When V3AsN (space group No. 63) is calculated with r²SCAN, the nearest neighbours (V–N) is 1.92 Å and the nearest neighbours (V–As) is 2.56 Å.
We ran r²SCAN+rVV10 on AlSr (space group No. 194) and found that its nearest neighbours (Al–Al) is 2.59 Å and its nearest neighbours (Sr–Al) is 3.45 Å.
When NiCuTe (space group No. 12) is calculated with r²SCAN+rVV10, the nearest neighbours (Cu–Cu) is 2.41 Å, the nearest neighbours (Cu–Ni) is 2.46 Å and the nearest neighbours (Ni–Te) is 2.51 Å.
We ran r²SCAN+U+rVV10 on Ni2Tl3F7 (space group No. 65) and found that its nearest neighbours (Ni–F) is 1.96 Å and its nearest neighbours (Tl–F) is 2.85 Å.
We ran r²SCAN+U on VSiO9P2 (space group No. 130) and found that its nearest neighbours (P–O) is 1.49 Å, its nearest neighbours (V–O) is 1.59 Å and its nearest neighbours (Si–O) is 1.61 Å.
When K2SrP4O12 (space group I-4) is calculated with r²SCAN, the nearest neighbours (P–O) is 1.48 Å, the nearest neighbours (Sr–O) is 2.50 Å and the nearest neighbours (K–O) is 2.78 Å.
We ran r²SCAN+rVV10 on C9H6N3O7Tb (space group P-1) and found that its nearest neighbours (Tb–O) is 2.32 Å.
When CsCl-type GaRu is calculated with r²SCAN, the nearest neighbours (Ru–Ga) is 2.60 Å.